DFT results

amorphous SiO2 surface bearing 4.1 OH per square nanometer, etch step (*O)SiF3 + CHF3(g) → *OCHF2 + SiF4(g) (CHF3 breaking the last Si-O back bond; once the site has reacted with 2 HF), at the Si that starts bonded to F at 1.56, F at 1.57, F at 1.57 and O at 1.60 Å, whose 1.60 Å bond breaks, 1.45 nm² cell; transition-state theory on rev-vdW-DF2//r²SCAN+rVV10 (remark: r2SCAN+rVV10 missed its lab check on barriers; one patch of a glass that a learned potential made; one site of one small amorphous model; the saddle may be that of another motion; the surface is metastable, as it has a lower form); common logarithm of the rate in s⁻¹ per empty site for crossing the barrier from the gas at 1 Torr and 25 °C: -28.0; common logarithm of the rate in s⁻¹ per empty site for crossing the barrier from the gas at 1 Torr and 250 °C: -15.3; common logarithm of the rate in s⁻¹ per empty site for crossing the barrier from the gas at 1 Torr and 600 °C: -8.2; log10 of the rate constant in s⁻¹ for passage from the adsorbed state through the TS at 25 °C: -20.7; log10 of the rate constant in s⁻¹ for passage from the adsorbed state through the TS at 250 °C: -6.5; log10 of the rate constant in s⁻¹ for passage from the adsorbed state through the TS at 600 °C: 1.1
(111)-oriented silicon in which every top surface atom carries one Br atom, etch step (*Si)3SiBr + HF(g) → (*Si)2SiBrF + *SiH (HF breaking the Si-Si back bond), 1.15 nm² cell; transition-state theory on HSE06-D3(BJ)//r²SCAN+rVV10 (remark: r2SCAN+rVV10 missed its lab check on barriers; a higher saddle may lie on the way; other bonds change too); common logarithm of the rate in s⁻¹ per empty site for crossing the barrier from the gas at 1 Torr and 25 °C: -40.8; common logarithm of the rate in s⁻¹ per empty site for crossing the barrier from the gas at 1 Torr and 250 °C: -22.2; common logarithm of the rate in s⁻¹ per empty site for crossing the barrier from the gas at 1 Torr and 600 °C: -12.1; log10 of the rate constant in s⁻¹ for passage from the adsorbed state through the TS at 25 °C: -34.7; log10 of the rate constant in s⁻¹ for passage from the adsorbed state through the TS at 250 °C: -15.2